compound; symmetry; theory; hole mass in the lightest direction within the layers [mₑ]; ratio of the heaviest to the lightest hole mass within the layers
orthorhombic Ge1 Te1; Pnma, #62; r²SCAN+rVV10; 0.16; 1.3